Computed values

transition-state theory on ωB97M-V//r2SCAN+rVV10 run on amorphous SiO2 with 4.1×10¹⁴ OH/cm², reaction O-H* + Mo(PhEt)2 → O-Mo(PhEt)(PhEt·H)* (Mo(PhEt)2 = bis(ethylbenzene)molybdenum) at a full inhibitor layer of bis(dimethylamino)dimethylsilane (bound by SiMe2(NMe2)2 + H* → SiC4H12N* + C2H7N; 2.1 per nm²), 1.45 nm² supercell, gas pressure 10 Pa (remark: not checked against measurements; one patch of a glass that a learned potential made; the slab has a lower form; with estimated vibrations) finished: log10(k/s⁻¹) from the adsorbed state at 250 °C = -12.3
RPBE run on H2S adsorbed on the clean Ru(10-10) surface, intact molecule, surface coverage 1.09 nm^-2 (remark: the same calculation in r2SCAN+rVV10 missed its lab check; at best metastable, as a reacted form is lower in r2SCAN+rVV10) finished: ΔE_ads (negative means binding) = -0.85 eV
r2SCAN with spin–orbit coupling + Boltzmann transport with a constant mean free path run on Li2Ca2Ta3O10 (#139), r2SCAN lattice parameters and atomic positions (remark: the same calculation in r2SCAN missed its lab check; so anisotropic that a polycrystal's value can lie far from the mean; numerically unsure, as it hardly conducts in one direction) finished: ordinary Hall coefficient for B ∥ a and ωcτ ≪ 1 at 295 K (RH < 0 for electrons) = -25.0 ×10⁻¹⁰ m³/C, ordinary weak-field Hall coefficient at 295 K with the field along the c axis (negative for electron-like carriers) = -13.7 ×10⁻¹⁰ m³/C, ordinary ⟨RH⟩ (295 K, B → 0, orientation average) = -21.2 ×10⁻¹⁰ m³/C
HSE06 run on ZnO (zinc(II) oxide), Sn–vacancy defect pair (Sn_Zn–V_Zn), charge +1, spin 1/2, about C1 symmetry, nucleus: Zn with 4 O at 1.97 to 1.98 Å, 3.55 Å from the atom with the most spin (remark: the isotropic part lacks core polarization) finished: principal component of A(⁶⁷Zn) with the smallest absolute value = -1.70 MHz, ⁶⁷Zn HFC tensor eigenvalue of intermediate magnitude = -1.88 MHz, largest-magnitude principal value of the ⁶⁷Zn hyperfine tensor = -2.10 MHz
rev-vdW-DF2//r2SCAN+rVV10 run on clean Si(001) (2×1) with two atomic layers of Ge on top, reaction SiHCl3(g) → SiHCl2* + Cl* (dissociative adsorption; the two halves go to the two atoms of one dimer) at whichever two nearby dimer atoms give the lowest path (bare Ge and bare Ge), lateral cell area of 2.36 nm² (remark: r2SCAN+rVV10 missed its lab check on barriers) finished: activation energy from the adsorbed state = 0.45 eV, transition state energy with respect to the isolated reactants = 0.08 eV, reverse barrier height Eb,rev = 1.46 eV, overall activation energy, largest rise from any state to a later one = 0.45 eV
r2SCAN+rVV10 run on (La, W)-codoped t-HfO2 (P42/nmc) with dopants on 12.5% and 6.25% of cation sites, respectively, relaxed lattice parameters and positions (zero stress), one Hf26La4W2O64 SQS, no configurational averaging (remark: the tetragonal cell is distorted, and is tetragonal only on average) finished: Bader charge of La (average) = 2.16 e, Bader charge of Hf (average) = 2.73 e, Bader charge of W (average) = 3.12 e, Bader charge of O (average) = -1.34 e
RPBE//rev-vdW-DF2 run on the reaction SiI2CH2CHCH2* → SiICH2CHCH2* + I* on Si-terminated CoSi2(111) finished: ETS − EIS, with the adsorbed reactant as initial state = 0.22 eV
PBEsol run on anion-substituted WZ Al0.75Sc0.25N ([As] = 2.08% of anions), fully relaxed, single Al36Sc12N47As SQS, single domain (remark: the same calculation in r2SCAN+rVV10 missed its lab check) finished: piezoelectric charge coefficient (d33) = 16.4 pm/V, piezoelectric charge coefficient (d31) = -6.0 pm/V, piezoelectric charge coefficient (d15) = -2.8 pm/V, thin-film piezoelectric coefficient d33,f along c, substrate-clamped = 9.94 pm/V
optB88-vdW//r2SCAN+rVV10 run on clean W(110) surface, reaction AcOH → OAc* + H* (by O-H scission; AcOH = acetic acid), slab cell with a surface area of 1.13 nm² (remark: r2SCAN+rVV10 missed its lab check on barriers; the adsorbed molecule has a nearly broken bond) finished: activation barrier from the adsorbed state = 0.86 eV
scalar-relativistic CCSD(T) run on single gas-phase pair of neutral Te and Re atoms, spin-polarized (unrestricted), lowest state found (remark: unlike r2SCAN's) finished: net number of unpaired spins at a separation of 2 Å = 3
r2SCAN ΔSCF on HSE06 geometries run on model structure 4 for the SiO2-on-Si(001) system, O atom (bonded to 1 H at 0.96 Å and 1 Si at 1.61 Å with an angle of 120°; 3.3 Å into the amorphous SiO2 from the interface) in a stack (remark: atoms' shifts narrowly missed their lab check; one small model of the interface) finished: ΔEB(O 1s) referenced to the average line position inside the a-SiO2 layer = 0.11 eV
PBEsol on rescaled r2SCAN geometries run on TiAl3 (I4/mmm), interstitial B, under 1 bar each of B2H6 and H2, if no compound forms (remark: not checked against measurements; beyond the dilute limit, so only a formal value) finished: log10 of the equilibrium concentration of dissolved B in atoms per host atom at 400 °C = -1.2, log10 of the equilibrium concentration of dissolved B in atoms per host atom at 800 °C = 1.3